Simulation summary

[r²SCAN+rVV10] Sc2SnTe5 (Cm): volume = 30.7 Å3/atom